First-principles data

## amorphous SiO2 with 4.1 OH/nm², reaction O-H* + AlMe2(OiPr) → O-AlMe(OiPr)* + CH4 (AlMe2(OiPr) = isopropoxodimethylaluminium) at a full inhibitor layer of bis(dimethylamino)dimethylsilane (bound by SiMe2(NMe2)2 + H* → SiC4H12N* + C2H7N; 2.1 per nm²), less one molecule per cell,, 1.45 nm² slab cell, gas phase at 10 Pa
transition-state theory on rev-vdW-DF2//r2SCAN+rVV10 results
remark: not checked against measurements; one patch of a glass that a learned potential made; the reference layer relaxed to a lower form; the slab has a lower form; with estimated vibrations
lg(r_net / s⁻¹) per site, competing pathways excluded, T = 150 °C: -2.2
lg(r_net / s⁻¹) per site, competing pathways excluded, T = 250 °C: -1.5
lg(r_net / s⁻¹) per site, competing pathways excluded, T = 350 °C: -1.9

## zircon-type hafnium silicate, hafnium vacancy defect complexed with a hydrogen interstitial (Vac_Hf–H_i), charge 0, spin 1/2, about C1 symmetry, nucleus: Si with 4 O at 1.60 to 1.70 Å, 1.7 Å from the atom with the most spin
r2SCAN on HSE06 geometries results
remark: this charge is never the stable one; the isotropic part lacks core polarization
A_iso(²⁹Si): 33.8 MHz
anisotropic ²⁹Si hyperfine constant b (A∥ = a + 2b): -0.87 MHz

## indium nitride (InN) (space group P63mc, #186), slip by 1/3[1-100] on the (0001) plane, glide set, free-electron concentration of 10×10²⁰ cm⁻³
r2SCAN results
modulus of the Burgers vector for this slip: 2.048 Å

## reaction H2* → 2 H* on Ru(0001) precovered with 1.3 dmbd per nm², 1.59 nm² cell, dmbd: 2,3-dimethylbutadiene
r2SCAN+rVV10//rev-vdW-DF2 results
remark: the same calculation in rev-vdW-DF2 missed its lab check on clean surfaces' barriers
E_TS − E_IS, with the adsorbed reactant as initial state: 0.03 eV
reverse activation energy relative to the separately adsorbed products: 0.74 eV
apparent activation barrier, referenced to the gas-phase reactant: -0.61 eV

## reduced-density amorphous InGaZnO4 (ρ = 5.53 g cm⁻³), Zn atom (bonded to 4 O; 2.36 Å from the defect) at interstitial H (charge -1; as a hydroxyl; nearest metals Zn at 2.4 Å, Zn at 2.4 Å, Ga at 2.5 Å, In at 2.9 Å and Ga at 2.9 Å)
r2SCAN results
remark: not checked against measurements; a learned potential made the glass; metals trap two of the electrons, and in HSE06 such forms are almost never as stable as charge +1; includes a lasting rearrangement of the glass; without the cell's charged background, about 0.2 eV higher per unit of positive charge; with the core hole its sign may differ
ΔE_B(Zn 1s, initial state) with respect to the pristine-film Zn average: -0.10 eV
Zn 1s BE shift (initial state only, same atom, defective minus pristine): -0.05 eV

## RuAl (space group Pm-3m), free-standing 0.78 nm thick (111) film, 9 atomic layers, both faces Al-terminated, with 6.5 O atoms/nm² adsorbed in an ordered layer on the top face, 300 K, current along [1-21]
RPBE on rescaled r2SCAN geometries results
remark: not checked against measurements
Sharvin conductance per width G_Sh/W at a Fermi-level offset of -0.2 eV: 5.90 G₀/nm
Sharvin conductance per width G_Sh/W at a Fermi-level offset of -0.1 eV: 5.13 G₀/nm
Sharvin conductance per width G_Sh/W at a Fermi-level offset of +0.1 eV: 5.35 G₀/nm
Sharvin conductance per width G_Sh/W at a Fermi-level offset of +0.2 eV: 5.81 G₀/nm

## gas-phase ion-pair formation e⁻ + WCp(NO) → W(NO)⁺ + Cp⁻ + e⁻
r2SCAN-D4//ωB97X-D3(BJ) results
remark: not checked against measurements; a ground state's spin is unsure
0 K thermochemical threshold energy: 10.58 eV

## nickel monoaluminide (NiAl) (space group Pm-3m, #221), magnesium diffusing by the vacancy mechanism, Al-site species + V_Al pair, chemical-potential range cut off by elemental precipitation or spontaneous vacancies, stability against other compounds not imposed
r2SCAN results
remark: this method missed its lab check; an upper bound; diffusion in real samples may be far faster
activation energy of diffusion with equilibrium vacancies, Ni-rich: 3.00 eV
activation energy of diffusion with equilibrium vacancies, Al-rich: 4.05 eV

## Si at the [1-10]-tilt Σ11 (113) symmetric grain boundary in fcc Ir, on Ir sites, solute coverage 2.72 atoms/nm²
r2SCAN results
nearest-neighbor Si-Ir distance (shortest): 2.44 Å
Bader partial charge on the Si solute: 1.13 e
normal expansion relative to the clean grain boundary: -0.05 Å

## cubic indium oxide, titanium interstitial (Ti_i)
r2SCAN results
d_NN(Ti–O) at q = +4: 1.89 Å
d_NN(Ti–O) at q = +3: 1.94 Å

## CH3CH2CH2(ads) → CH3CHCH2(ads) + H(ads) on Al-terminated Al3Ta(110)
rev-vdW-DF2 results
d_TS(C-H), breaking bond: 1.98 Å
imaginary frequency of the transition state (magnitude, rigid slab): 260 cm⁻¹
Bader charge on the adsorbate in the transition state (net): -0.83 e
ZPE correction to the forward barrier: -0.16 eV

## aqueous equilibrium [Ce(SO4)(H2O)7]⁺ + SO4²⁻ ⇌ [Ce(SO4)2(H2O)6]⁻ + H2O, ligand, in any protonation state: sulfate
r2SCAN-D4/SMD//B3LYP-D4 with no outer waters results
remark: the same calculation in ωB97M-V/SMD missed its lab check; the method's mean absolute error on like measurements is 8.8 log units; Ce's f orbital was held fixed, which can move it by several kJ/mol
binding constant expressed as log10 K at 25 °C: 10.4

## clean (110) facet of W, Mo(CO)6 adsorbed on a full inhibitor layer of butylphosphonic acid (bound by BuPO3H2 → PC4H10O3* + ½ H2; 5.4 per nm²), less one molecule per cell,, 1.48 nm² surface unit cell
transition-state theory on rev-vdW-DF2//r2SCAN+rVV10 results
remark: not checked against measurements; the reference layer relaxed to a lower form; with estimated vibrations
log10 of the molecular desorption rate constant in s⁻¹ at 150 °C: 12.5

## c-silicon, substitutional nitrogen dopant (N_Si), q = +1, no scattering by free electrons or holes
r2SCAN + T-matrix and Boltzmann transport results
remark: this method missed its lab check on dopants that give free carriers
k_L (300 K, defect conc. 1e17 cm⁻³): 165 W/m·K
κ_ph (T = 300 K, n_def = 1 × 10¹⁸ cm⁻³): 164 W/m·K
lattice thermal conductivity at 300 K for a defect concentration of 1 × 10¹⁹ cm⁻³: 157 W/m·K
κ_ph (T = 300 K, N_def = 1 × 10²⁰ cm⁻³): 123 W/m·K
phonon thermal conductivity at 300 K and a defect density of 1 × 10²¹ cm⁻³: 71.2 W/m·K

## intermediate in the gas-phase ligand metathesis MoO2F2 + BH3 → MoH(O)2F + BH2F, in the singlet state, with the new bonds and those yet to be cleaved
ωB97X-D3(BJ) results
Mo-F internuclear distance for the bond broken in going from reactants to products: 2.09 Å
Mo–F Mayer BO (bond cleaved in the reaction): 0.32
B-H internuclear distance for the bond broken in going from reactants to products: 1.33 Å
B–H Mayer BO (bond cleaved in the reaction): 0.53
d(Mo–H) for the bond formed by the reaction: 1.86 Å
Mayer bond order of the Mo–H bond formed in the reaction: 0.40

## a-Si3N4 with 4.3 NH2/nm² and 4.3 NH/nm², reaction [C2H3O2]* + Ru(C6H6)(chd) → [C2H3O2]Ru(C6H6)* + chd (Ru(C6H6)(chd) = (benzene)(1,3-cyclohexadiene)ruthenium) at a full inhibitor layer of acetic acid (bound by AcOH + NH2* → C2H3O2* + NH3; 4.3 per nm²), less one molecule per cell,, 1.16 nm² slab cell, gas phase at 10 Pa
transition-state theory on rev-vdW-DF2//r2SCAN+rVV10 results
remark: not checked against measurements; from a constrained structure, not a true saddle; its edge-sharing tetrahedra may be unusually reactive; one patch of a glass that a learned potential made; the slab has a lower form; the true top may be higher; with estimated vibrations
lg(r_net / s⁻¹) per site, competing pathways excluded, T = 150 °C: -26.9
lg(r_net / s⁻¹) per site, competing pathways excluded, T = 250 °C: -21.9
lg(r_net / s⁻¹) per site, competing pathways excluded, T = 350 °C: -18.5

## regular Ga atom (as a self-trapping site) near the interface of amorphous SiO2 on amorphous InGaZnO4 (model 2), 4.2 Å from interface 1 in a-InGaZnO4, coordinated by 4 O
HSE06 results
remark: one site in one model; shallow levels aren't counted
thermodynamically stable charge state for all Fermi levels in the gap of amorphous InGaZnO4: 0.00 e

## the (110) surface of α-PbO2-type (Pbcn) TiO2, bare, lowest termination found
r2SCAN+rVV10 results
remark: not checked against measurements
surface energy: 1.41 J/m²

## bare Mo(110), reaction SiMe2(nBu)(NMe2) → SiMe2(nBu)* + NMe2* (SiMe2(nBu)(NMe2) = butyl(dimethylamino)dimethylsilane), 1.12 nm² cell, gas at 10 Pa
transition-state theory on rev-vdW-DF2//r2SCAN+rVV10 results
remark: this method missed its lab check on sticking probabilities; crowded by its periodic images; the product can fall back, so it assumes a further step that takes 1 s; with estimated vibrations
lg(r_net / s⁻¹) per site, competing pathways excluded, T = 150 °C: 4.3
lg(r_net / s⁻¹) per site, competing pathways excluded, T = 250 °C: 3.7
lg(r_net / s⁻¹) per site, competing pathways excluded, T = 350 °C: 0.5
lg(r_net / s⁻¹) per site, competing pathways excluded, T = 450 °C: -1.9

## amorphous In-Zn mixed oxide with a molar In-to-Zn ratio of 1:1, Zn atom (bonded to 4 O; to 5 O without the defect; 3.99 Å from the defect) at interstitial H (charge -1; as H on metal; nearest metals Zn at 1.6 Å, In at 1.9 Å, Zn at 2.4 Å, Zn at 2.7 Å and In at 2.8 Å)
r2SCAN results
remark: such values missed their lab check; a learned potential made the glass; usually not the lowest form at this charge; the sign means little, as η is near 1
⁶⁷Zn quadrupolar coupling constant C_Q: 18.2 MHz
EFG asymmetry parameter η: 0.95

## 4H-SiC(0001), with one H on each top Si atom, etch step (*C)3SiH + F(g) → (*C)3Si• + HF(g) (F• taking H), 0.98 nm² cell
HSE06-D3(BJ)//r2SCAN+rVV10 with a ωB97M-V cluster correction results
remark: not checked against measurements; on the hexagonally stacked one of this polytype's two terraces
reaction energy ΔE_r (free reactants → free products): -1.81 eV
energy of the adsorbed products relative to the separated reactants: -1.93 eV
desorption energy of the gas-phase product: 0.13 eV

## Cu_i in amorphous CaMgSi2O6, q = +1, mean over supercells
r2SCAN results
remark: a learned potential made the glass
Bader charge of Cu at the migration saddle point: 0.66 e
net spin moment at the migration saddle point: 0 μ_B
nearest-neighbour distance of Cu at the migration saddle point: 1.90 Å
E_strain(TS) of the amorphous host, migration: 1.29 eV

## adsorbed AlHI on Cu(111)
RPBE//rev-vdW-DF2 results
remark: the same calculation in rev-vdW-DF2 missed its lab check; an adsorbate has partly split
formation energy referenced to solid aluminum and HI gas: -1.15 eV

## titanium nitride (TiN) (space group Fm-3m, #225), freestanding NW (wire axis ∥ [110], D = 0.75 nm), longitudinal transport at 300 K, one 14-atom Ti7N7 unit per period
PBEsol on rescaled r2SCAN geometries results
remark: not checked against measurements
ballistic conductance at E − E_F = -0.2 eV: 3.29 G₀
ballistic conductance at E − E_F = -0.1 eV: 2.91 G₀
ballistic conductance at E − E_F = +0.1 eV: 2.73 G₀
ballistic conductance at E − E_F = +0.2 eV: 3.24 G₀